## SiF3-N(SiH3)2 + H2O reaction in aqueous solution (Si–N cleavage, silicon nitride cluster model), extra explicit H2O: 3, medium: pure water, mechanism: associative
ωB97M-V/SMD//B3LYP-D4 results
remark: this method missed its lab check
electronic energy of the reactant complex relative to the separated reactants: -21.9 kJ/mol
electronic energy of the first intermediate relative to the separated reactants (adduct): -55.4 kJ/mol
electronic energy of the second transition state relative to the separated reactants (H transfer): -24.9 kJ/mol
electronic energy of the second intermediate relative to the separated reactants (adduct): -51.5 kJ/mol
electronic energy of the third transition state relative to the separated reactants (Si-N breaks): -46.4 kJ/mol
electronic energy of the product complex relative to the separated reactants: -79.7 kJ/mol

## the aqueous oxidation of the Ge-H bond of Ge(GeH3)(OH)2-H (a cluster model of germanium) by HO2⁻, 3 further explicit waters, etchant at 1 mol/L, multistep oxidation
ωB97M-V/SMD//B3LYP-D4 results
remark: this method missed its lab check
electronic energy of the reactant complex relative to the separated reactants: -50.0 kJ/mol
electronic energy of the first transition state relative to the separated reactants (Ge-O forms and H transfer): -28.9 kJ/mol
electronic energy of the intermediate relative to the separated reactants (adduct): -48.9 kJ/mol
electronic energy of the product complex relative to the separated reactants: -437.7 kJ/mol

## combined attack of H3PO4(aq) and H3O⁺(aq) that cleaves the Si–N bond in silicon nitride modeled as the cluster Si(NH2)2(OH)-NHSiH3, 3 additional explicit water molecules, 1 M preassociated etchant, associative pathway
ωB97M-V/SMD//B3LYP-D4 results
remark: this method missed its lab check
electronic energy of the reactant complex relative to the separated reactants: -99.7 kJ/mol
electronic energy of the first transition state relative to the separated reactants (Si-O forms): -102.5 kJ/mol
electronic energy of the first intermediate relative to the separated reactants (adduct): -177.6 kJ/mol
electronic energy of the second transition state relative to the separated reactants (H transfer): -128.9 kJ/mol
electronic energy of the second intermediate relative to the separated reactants (adduct): -156.6 kJ/mol
electronic energy of the third transition state relative to the separated reactants (H transfer): -133.0 kJ/mol

## aqueous Si(OSiH3)3-OSiH3 + H3PO4 reaction (Si–O cleavage, SiO2 cluster model), 3 additional explicit water molecules, 1 M etchant, associative mechanism
ωB97M-V/SMD//B3LYP-D4 results
remark: this method missed its lab check
electronic energy of the reactant complex relative to the separated reactants: -39.1 kJ/mol
electronic energy of the first transition state relative to the separated reactants (Si-O forms): -21.4 kJ/mol
electronic energy of the first intermediate relative to the separated reactants (adduct): -27.4 kJ/mol
electronic energy of the second transition state relative to the separated reactants (H transfer): -8.4 kJ/mol
electronic energy of the second intermediate relative to the separated reactants (adduct): -10.0 kJ/mol
electronic energy of the third transition state relative to the separated reactants (Si-O breaks): -8.6 kJ/mol

## the aqueous cleavage of the Si-H bond of Si(SiH3)(OH)2-H (a cluster model of silicon) by F⁻, 3 further explicit waters, etchant at 1 mol/L, associative path
ωB97M-V/SMD//B3LYP-D4 results
remark: this method missed its lab check
electronic energy of the reactant complex relative to the separated reactants: -59.0 kJ/mol
electronic energy of the first transition state relative to the separated reactants (Si-F forms): -38.7 kJ/mol
electronic energy of the first intermediate relative to the separated reactants (adduct): -46.3 kJ/mol
electronic energy of the second transition state relative to the separated reactants (Si-H breaks): -2.7 kJ/mol
electronic energy of the second intermediate relative to the separated reactants (with the bond broken and a new group on the center): -2.4 kJ/mol
electronic energy of the third transition state relative to the separated reactants (H transfer): 8.0 kJ/mol

## Si–C bond cleavage by aqueous OH⁻ in the low-k organosilicate cluster model Si(OH)2F-CH3, 3 additional explicit water molecules, 1 M etchant, associative mechanism
ωB97M-V/SMD//B3LYP-D4 results
remark: this method missed its lab check
electronic energy of the reactant complex relative to the separated reactants: -86.3 kJ/mol
electronic energy of the first transition state relative to the separated reactants (Si-O forms and H transfer): -36.3 kJ/mol
electronic energy of the intermediate relative to the separated reactants (adduct): -76.0 kJ/mol
electronic energy of the second transition state relative to the separated reactants (Si-C breaks and 2 H transfers): 53.3 kJ/mol
electronic energy of the product complex relative to the separated reactants: -166.7 kJ/mol

## ethylenediamine-promoted Si–Ge bond hydrolysis of the SiGe cluster model Si(GeH3)(OH)2-GeH3 in water, 3 additional explicit water molecules, 1 M etchant, associative mechanism
ωB97M-V/SMD//B3LYP-D4 results
remark: this method missed its lab check
electronic energy of the reactant complex relative to the separated reactants: -63.3 kJ/mol
electronic energy of the first transition state relative to the separated reactants (Si-O forms and H transfer): -22.7 kJ/mol
electronic energy of the first intermediate relative to the separated reactants (adduct): -46.9 kJ/mol
electronic energy of the second transition state relative to the separated reactants (Si-Ge breaks and H transfer): -43.2 kJ/mol
electronic energy of the second intermediate relative to the separated reactants (with the bond broken and a new group on the center): -90.2 kJ/mol
electronic energy of the third transition state relative to the separated reactants (H transfer): -56.8 kJ/mol

## aqueous Si(OSiH3)3-OH + HF reaction (Si–O cleavage, SiO2 cluster model), 3 additional explicit water molecules, 1 M etchant, associative mechanism
ωB97M-V/SMD//B3LYP-D4 results
remark: this method missed its lab check
electronic energy of the reactant complex relative to the separated reactants: -33.4 kJ/mol
electronic energy of the first transition state relative to the separated reactants (Si-F forms and 2 H transfers): -10.0 kJ/mol
electronic energy of the first intermediate relative to the separated reactants (adduct): -29.5 kJ/mol
electronic energy of the second transition state relative to the separated reactants (2 H transfers): -13.1 kJ/mol
electronic energy of the second intermediate relative to the separated reactants (adduct): -43.3 kJ/mol
electronic energy of the third transition state relative to the separated reactants (Si-O breaks): -28.2 kJ/mol

## aqueous Si–N cleavage in a silicon nitride cluster model (ring Si(NH2)2NH(SiH2NH)2, site Si(NH2)2-NH, etching species HF2⁻), 3 additional explicit water molecules, 1 M etchant, associative mechanism
ωB97M-V/SMD//B3LYP-D4 results
remark: this method missed its lab check
electronic energy of the reactant complex relative to the separated reactants: -50.7 kJ/mol
electronic energy of the first transition state relative to the separated reactants (Si-F forms): -42.1 kJ/mol
electronic energy of the first intermediate relative to the separated reactants (adduct): -84.4 kJ/mol
electronic energy of the second transition state relative to the separated reactants (H transfer): -29.6 kJ/mol
electronic energy of the second intermediate relative to the separated reactants (adduct): -34.4 kJ/mol
electronic energy of the third transition state relative to the separated reactants (H transfer): -31.1 kJ/mol

## Ge–H bond cleavage in the germanium cluster model Ge(GeH3)3-H by OH⁻ in aqueous solution, microsolvated by 3 additional H2O, c(etchant) = 1 mol/L, direct path without an adduct
ωB97M-V/SMD//B3LYP-D4 results
remark: this method missed its lab check
electronic energy of the reactant complex relative to the separated reactants: -24.5 kJ/mol
electronic energy of the intermediate relative to the separated reactants (with the bond broken and a new group on the center): 59.2 kJ/mol
electronic energy of the second transition state relative to the separated reactants (H transfer): 72.7 kJ/mol
electronic energy of the product complex relative to the separated reactants: -9.3 kJ/mol

## aqueous cleavage of the Si-O bond of Si-OH at a corner of the cage Si4O6, whose other corners bear H (a cluster model of SiO2) by HF with H3O⁺, 3 additional explicit water molecules, 1 M preassociated etchant, associative pathway
ωB97M-V/SMD//B3LYP-D4 results
remark: this method missed its lab check
electronic energy of the reactant complex relative to the separated reactants: -37.8 kJ/mol
electronic energy of the first transition state relative to the separated reactants (Si-F forms): -20.1 kJ/mol
electronic energy of the first intermediate relative to the separated reactants (adduct): -44.8 kJ/mol
electronic energy of the second transition state relative to the separated reactants (H transfer): -33.8 kJ/mol
electronic energy of the second intermediate relative to the separated reactants (adduct): -52.2 kJ/mol
electronic energy of the third transition state relative to the separated reactants (Si-O breaks): -38.7 kJ/mol

## aqueous F⁻ etch step on SiN_x (cage cluster Si4(NH)6, Si-N bond broken at corner Si(OH)-NH, other corners H-passivated), 3 additional explicit water molecules, 1 M etchant, associative mechanism
ωB97M-V/SMD//B3LYP-D4 results
remark: this method missed its lab check
electronic energy of the reactant complex relative to the separated reactants: -62.0 kJ/mol
electronic energy of the first transition state relative to the separated reactants (Si-F forms): -34.9 kJ/mol
electronic energy of the first intermediate relative to the separated reactants (adduct): -50.2 kJ/mol
electronic energy of the second transition state relative to the separated reactants (H transfer): -21.9 kJ/mol
electronic energy of the second intermediate relative to the separated reactants (adduct): -34.0 kJ/mol
electronic energy of the third transition state relative to the separated reactants (Si-N breaks): -27.7 kJ/mol

## aqueous cleavage of the Si-C bond of Si(OH)3-CH2NH2 (a cluster model of a low-k film, as made or after a plasma) by water, extra explicit H2O: 3, medium: pure water, mechanism: associative
ωB97M-V/SMD//B3LYP-D4 results
remark: this method missed its lab check
electronic energy of the reactant complex relative to the separated reactants: -60.2 kJ/mol
electronic energy of the first transition state relative to the separated reactants (Si-O forms): -5.6 kJ/mol
electronic energy of the intermediate relative to the separated reactants (adduct): -47.6 kJ/mol
electronic energy of the second transition state relative to the separated reactants (Si-C breaks and H transfer): 42.5 kJ/mol
electronic energy of the product complex relative to the separated reactants: -165.8 kJ/mol

## aqueous cleavage of the Si-O bond of SiF3-OB(OH)3⁻ (a cluster model of borosilicate glass) by HF with H3O⁺, 3 additional explicit water molecules, 1 M preassociated etchant, associative pathway
ωB97M-V/SMD//B3LYP-D4 results
remark: this method missed its lab check
electronic energy of the reactant complex relative to the separated reactants: -86.5 kJ/mol
electronic energy of the first transition state relative to the separated reactants (Si-F forms and H transfer): -76.4 kJ/mol
electronic energy of the first intermediate relative to the separated reactants (adduct): -120.3 kJ/mol
electronic energy of the second transition state relative to the separated reactants (H transfer): -100.8 kJ/mol
electronic energy of the second intermediate relative to the separated reactants (adduct): -107.2 kJ/mol
electronic energy of the third transition state relative to the separated reactants (Si-O forms): -96.8 kJ/mol

## reaction in which HF2⁻ cleaves the Hf–N bond of Hf(OH)3-NH2, a model fragment of an oxidised hafnium nitride surface, in an aqueous medium, 3 additional explicit waters, etchant concentration 1 mol/L, via initial coordination of the entering group to the metal
ωB97M-V/SMD//B3LYP-D4 results
remark: this method missed its lab check; includes the metal's uptake of water; the metal may hold too few waters
electronic energy of the reactant complex relative to the separated reactants: -188.8 kJ/mol
electronic energy of the first transition state relative to the separated reactants (Hf-F forms): -166.7 kJ/mol
electronic energy of the first intermediate relative to the separated reactants (with the bond whole and a new group other than water on the metal): -225.5 kJ/mol
electronic energy of the second transition state relative to the separated reactants (Hf-F forms): -183.8 kJ/mol
electronic energy of the second intermediate relative to the separated reactants (with the bond whole and a new group other than water on the metal): -257.5 kJ/mol
electronic energy of the third transition state relative to the separated reactants (Hf-N breaks): -207.5 kJ/mol

## wet-etch step in which aqueous HF2⁻ cleaves SiCl3-Cl at the Si-Cl bond, 3 additional explicit water molecules, 1 M etchant, associative mechanism
ωB97M-V/SMD//B3LYP-D4 results
remark: this method missed its lab check
electronic energy of the reactant complex relative to the separated reactants: -15.8 kJ/mol
electronic energy of the first transition state relative to the separated reactants (Si-F forms): -15.6 kJ/mol
electronic energy of the intermediate relative to the separated reactants (adduct): -83.5 kJ/mol
electronic energy of the second transition state relative to the separated reactants (Si-Cl breaks): -70.5 kJ/mol
electronic energy of the product complex relative to the separated reactants: -148.4 kJ/mol

## OH⁻-induced splitting of Hf(OH)3-OHf(OH)3 (HfO2 model cluster) at its Hf–O bond under aqueous conditions, with 3 extra water molecules treated explicitly, 1 mol L⁻¹ etchant, via hydrolysis
ωB97M-V/SMD//B3LYP-D4 results
remark: this method missed its lab check; includes the metal's uptake of water; the metal may hold too few waters; forms with a further bridge, which can be much lower, were left out
electronic energy of the reactant complex relative to the separated reactants: -229.7 kJ/mol
electronic energy of the transition state relative to the separated reactants (Hf-O breaks): -178.5 kJ/mol
electronic energy of the product complex relative to the separated reactants: -174.3 kJ/mol

## the aqueous cleavage of the Ga-O bond of Ga(OH)2(H2O)-OSn(OH)3 (a cluster model of an oxide of In, Ga, Zn or Sn, such as IGZO or ITO) by F⁻, 3 further explicit waters, etchant at 1 mol/L, a path on which the metal first binds the new group
ωB97M-V/SMD//B3LYP-D4 results
remark: this method missed its lab check; includes the metal's uptake of water; the metal may hold too few waters; forms with a further bridge, which can be much lower, were left out
electronic energy of the reactant complex relative to the separated reactants: -149.8 kJ/mol
electronic energy of the first transition state relative to the separated reactants (Ga-F forms and H transfer): -138.5 kJ/mol
electronic energy of the intermediate relative to the separated reactants (with the bond whole and a new group other than water on the metal): -177.0 kJ/mol
electronic energy of the second transition state relative to the separated reactants (Ga-O breaks): -142.2 kJ/mol
electronic energy of the product complex relative to the separated reactants: -149.7 kJ/mol

## Si–O bond scission in aqueous Si(OSiH3)(OH)2-OSiH3, a molecular model of SiO2, by H2O with the aid of HF, 3 additional explicit water molecules, 1 M etchant, associative mechanism
ωB97M-V/SMD//B3LYP-D4 results
remark: this method missed its lab check
electronic energy of the reactant complex relative to the separated reactants: -43.2 kJ/mol
electronic energy of the first transition state relative to the separated reactants (Si-O forms): -8.1 kJ/mol
electronic energy of the first intermediate relative to the separated reactants (adduct): -15.4 kJ/mol
electronic energy of the second transition state relative to the separated reactants (3 H transfers): 18.0 kJ/mol
electronic energy of the second intermediate relative to the separated reactants (adduct): 5.8 kJ/mol
electronic energy of the third intermediate relative to the separated reactants (adduct): 9.3 kJ/mol

## aqueous cleavage of the Ge-F bond of [GeF5-F]²⁻ by water (helped by HF), dissociative route in 1 M etchant with 3 extra explicit solvent waters
ωB97M-V/SMD//B3LYP-D4 results
remark: this method missed its lab check; continuum solvation is poor at so high a charge
electronic energy of the reactant complex relative to the separated reactants: -50.9 kJ/mol
electronic energy of the first transition state relative to the separated reactants (Ge-F breaks and H transfer): 31.1 kJ/mol
electronic energy of the intermediate relative to the separated reactants (with the bond broken and nothing in its place): 27.7 kJ/mol
electronic energy of the product complex relative to the separated reactants: -34.2 kJ/mol

## OH⁻-induced splitting of Si(OSiH3)2(OCH3)-OSiH3 (SiO2 model cluster) at its Si–O bond under aqueous conditions, 3 additional explicit water molecules, 1 M etchant, associative mechanism
ωB97M-V/SMD//B3LYP-D4 results
remark: this method missed its lab check
electronic energy of the reactant complex relative to the separated reactants: -32.2 kJ/mol
electronic energy of the first transition state relative to the separated reactants (Si-O forms): -26.5 kJ/mol
electronic energy of the intermediate relative to the separated reactants (adduct): -95.5 kJ/mol
electronic energy of the second transition state relative to the separated reactants (Si-O breaks): -57.1 kJ/mol
electronic energy of the product complex relative to the separated reactants: -86.4 kJ/mol

## the aqueous cleavage of the Si-Si bond of Si(OH)3-SiH3 (a cluster model of silicon) by water (helped by NH3), 3 further explicit waters, etchant at 1 mol/L, associative path
ωB97M-V/SMD//B3LYP-D4 results
remark: this method missed its lab check
electronic energy of the reactant complex relative to the separated reactants: -47.0 kJ/mol
electronic energy of the first transition state relative to the separated reactants (Si-O forms): -8.8 kJ/mol
electronic energy of the first intermediate relative to the separated reactants (adduct): -36.9 kJ/mol
electronic energy of the second transition state relative to the separated reactants (Si-Si breaks): -19.3 kJ/mol
electronic energy of the second intermediate relative to the separated reactants (with the bond broken and a new group on the center): -47.5 kJ/mol
electronic energy of the third transition state relative to the separated reactants (H transfer): -35.6 kJ/mol

## H3PO4-mediated Si–N bond scission in aqueous solution at a SiF-NH vertex of the Si4(NH)6 cage (silicon nitride cluster model, H on the other vertices), 3 additional explicit water molecules, 1 M etchant, associative mechanism
ωB97M-V/SMD//B3LYP-D4 results
remark: this method missed its lab check
electronic energy of the reactant complex relative to the separated reactants: -61.4 kJ/mol
electronic energy of the first transition state relative to the separated reactants (Si-O forms): -40.7 kJ/mol
electronic energy of the first intermediate relative to the separated reactants (adduct): -87.9 kJ/mol
electronic energy of the second intermediate relative to the separated reactants (adduct): -97.8 kJ/mol
electronic energy of the second transition state relative to the separated reactants (Si-N breaks): -103.4 kJ/mol
electronic energy of the product complex relative to the separated reactants: -194.9 kJ/mol

## the aqueous oxidation of the Si-B bond of SiH2(OH)-BH3⁻ (a cluster model of boron-doped silicon) by peracetic acid, 3 further explicit waters, etchant at 1 mol/L, one-step oxidation
ωB97M-V/SMD//B3LYP-D4 results
remark: this method missed its lab check
electronic energy of the reactant complex relative to the separated reactants: -38.2 kJ/mol
electronic energy of the transition state relative to the separated reactants (Si-O forms, B-O forms, Si-B breaks and O-O breaks): 47.7 kJ/mol
electronic energy of the product complex relative to the separated reactants: -548.8 kJ/mol

## aqueous-phase F⁻ attack that cleaves the Si–N bond of the SiN_x model cluster Si(NH2)2F-NH2, 3 additional explicit water molecules, 1 M etchant, associative mechanism
ωB97M-V/SMD//B3LYP-D4 results
remark: this method missed its lab check
electronic energy of the reactant complex relative to the separated reactants: -42.6 kJ/mol
electronic energy of the first transition state relative to the separated reactants (Si-O forms): -9.5 kJ/mol
electronic energy of the first intermediate relative to the separated reactants (adduct): -22.4 kJ/mol
electronic energy of the second transition state relative to the separated reactants (2 H transfers): 8.7 kJ/mol
electronic energy of the second intermediate relative to the separated reactants (adduct): -91.2 kJ/mol
electronic energy of the third intermediate relative to the separated reactants (adduct): -91.3 kJ/mol

## the aqueous cleavage of the Hf-N bond of Hf(NH2)3-NHHf(NH2)3 (a cluster model of a nitrogen-rich nitride of Hf) by water, 3 further explicit waters, in pure water, hydrolysis
ωB97M-V/SMD//B3LYP-D4 results
remark: this method missed its lab check; includes the metal's uptake of water; the metal may hold too few waters; forms with a further bridge, which can be much lower, were left out
electronic energy of the reactant complex relative to the separated reactants: -502.9 kJ/mol
electronic energy of the transition state relative to the separated reactants (Hf-N breaks): -448.5 kJ/mol
electronic energy of the product complex relative to the separated reactants: -458.7 kJ/mol

## Si–O bond-breaking reaction of the SiO2 model cluster SiF3-OSiH3 with HF and HCl in water, 3 additional explicit water molecules, 1 M preassociated etchant, associative pathway
ωB97M-V/SMD//B3LYP-D4 results
remark: this method missed its lab check
electronic energy of the reactant complex relative to the separated reactants: -31.4 kJ/mol
electronic energy of the first transition state relative to the separated reactants (Si-F forms and H transfer): -27.8 kJ/mol
electronic energy of the first intermediate relative to the separated reactants (adduct): -57.6 kJ/mol
electronic energy of the second transition state relative to the separated reactants (H transfer): -29.4 kJ/mol
electronic energy of the second intermediate relative to the separated reactants (adduct): -35.8 kJ/mol
electronic energy of the third transition state relative to the separated reactants (Si-O forms): -35.3 kJ/mol

## OH⁻-induced splitting of Sn(OH)3-OSn(OH)3 (SnO2 model cluster) at its Sn–O bond under aqueous conditions, with 3 extra water molecules treated explicitly, 1 mol L⁻¹ etchant, via hydrolysis
ωB97M-V/SMD//B3LYP-D4 results
remark: this method missed its lab check; includes the metal's uptake of water; the metal may hold too few waters; forms with a further bridge, which can be much lower, were left out
electronic energy of the reactant complex relative to the separated reactants: -225.1 kJ/mol
electronic energy of the transition state relative to the separated reactants (Sn-O breaks): -185.1 kJ/mol
electronic energy of the product complex relative to the separated reactants: -190.1 kJ/mol

## the aqueous cleavage of the Zr-N bond of ZrF3-NHZr(OH)3 (a cluster model of the oxidised surface of a nitride of Zr) by HCl, 3 further explicit waters, etchant at 1 mol/L, its parts already together, a path on which the metal first binds the new group
ωB97M-V/SMD//B3LYP-D4 results
remark: this method missed its lab check; includes the metal's uptake of water; the metal may hold too few waters; forms with a further bridge, which can be much lower, were left out
electronic energy of the reactant complex relative to the separated reactants: -254.5 kJ/mol
electronic energy of the first transition state relative to the separated reactants (Zr-Cl forms): -237.5 kJ/mol
electronic energy of the intermediate relative to the separated reactants (with the bond whole and a new group other than water on the metal): -279.0 kJ/mol
electronic energy of the second transition state relative to the separated reactants (Zr-N breaks): -213.3 kJ/mol
electronic energy of the product complex relative to the separated reactants: -316.5 kJ/mol

## aqueous cleavage of the Si-H bond of Si(OSiH3)3-H (a cluster model of silicon's native oxide) by water (helped by HF), 3 additional explicit water molecules, 1 M etchant, associative mechanism
ωB97M-V/SMD//B3LYP-D4 results
remark: this method missed its lab check
electronic energy of the reactant complex relative to the separated reactants: -29.4 kJ/mol
electronic energy of the first transition state relative to the separated reactants (Si-O forms and 2 H transfers): 32.0 kJ/mol
electronic energy of the intermediate relative to the separated reactants (adduct): 16.6 kJ/mol
electronic energy of the second transition state relative to the separated reactants (Si-H breaks and 2 H transfers): 49.0 kJ/mol
electronic energy of the product complex relative to the separated reactants: -95.0 kJ/mol

## the aqueous oxidation of the Si-Si bond of Si(SiH3)2(OH)-SiH3 (a cluster model of silicon) by ClO⁻, 3 further explicit waters, etchant at 1 mol/L, multistep oxidation
ωB97M-V/SMD//B3LYP-D4 results
remark: this method missed its lab check
electronic energy of the reactant complex relative to the separated reactants: -46.3 kJ/mol
electronic energy of the first transition state relative to the separated reactants (Si-O forms): -37.2 kJ/mol
electronic energy of the intermediate relative to the separated reactants (with the bond whole): -44.8 kJ/mol
electronic energy of the second transition state relative to the separated reactants (Si-O forms, Si-Si breaks and O-Cl breaks): -30.9 kJ/mol
electronic energy of the product complex relative to the separated reactants: -558.5 kJ/mol

## aqueous cleavage of the Si-O bond of Si(CH3)3-OSi(OH)3 (a cluster model of a silylated oxide or low-k film) by water (helped by HF), microsolvated by 3 additional H2O, c(etchant) = 1 mol/L, direct path without an adduct
ωB97M-V/SMD//B3LYP-D4 results
remark: this method missed its lab check
electronic energy of the reactant complex relative to the separated reactants: -51.2 kJ/mol
electronic energy of the transition state relative to the separated reactants (Si-O forms, Si-O breaks and H transfer): 32.4 kJ/mol
electronic energy of the product complex relative to the separated reactants: -28.2 kJ/mol